Simulation summary

* K2IrBr2F4 (space group C2/m, monoclinic): r²SCAN magnitude of m_s(Ir) with SOC 0.27 Bohr magnetons, net spin moment with SOC 0.50 μB per formula unit
* Na3Y3IrO8 (space group R-3m, rhombohedral): r²SCAN magnitude of m_s(Ir) with SOC 0.08 Bohr magnetons
* Ba3Ir2O7 (space group I4/mmm): r²SCAN magnitude of m_s(Ir) with SOC 0.15 Bohr magnetons
* La2CdIrO6 (space group P2_1/c, monoclinic): r²SCAN magnitude of m_s(Ir) with SOC 0.11 Bohr magnetons
* Li2IrCl6 (space group Pnnm): r²SCAN magnitude of m_s(Ir) with SOC 0.32 Bohr magnetons, net spin moment with SOC 0.63 μB per formula unit
* Cs2CoPu3O12 (space group P-1): r2SCAN+U magnitude of m_s(Co) with SOC 2.84 Bohr magnetons, net spin moment with SOC 8.69 μB per formula unit
* Rb2PbPaSe4 (space group P2/m, monoclinic): r2SCAN+rVV10 magnitude of m_s(Pa) with SOC 0.90 Bohr magnetons
* Ca2MgPuO6 (space group P2_1/c, monoclinic): r2SCAN+U magnitude of m_s(Pu) with SOC 0.03 Bohr magnetons, net spin moment with SOC 0.02 μB per formula unit